[r²SCAN ΔSCF on r²SCAN+rVV10 geometries] bare Ir(111) surface, surface Ir atom (bonded to 9 Ir, and to Cl and Si of the adsorbate; 0.1 Å above the adsorbate-free surface's top heavy atom) beside reacted SiHCl3 (split into Cl2Si (on Ir), H (on Ir) and Cl (on Ir)), θ = 0.98 nm⁻² (remark: its lab check passed, but had no case like this; other products may be lower): core-level Ir 4f7/2 binding energy (from the Fermi level, calibrated to one measured line) = 60.46 eV, core-level Ir 4f7/2 binding-energy shift (relative to the substrate's own line) = -0.34 eV, initial-state part of the Ir 4f7/2 shift (relative to the substrate's own line) = -0.32 eV, final-state (screening) part of the Ir 4f7/2 shift (relative to the substrate's own line) = -0.02 eV